| formula | space group | functional | E_vac − EF [eV] |
|---|---|---|---|
| La3Lu5Pd4(110) surface | P4/mmm, #123 | DFT (r2SCAN) | 3.13 |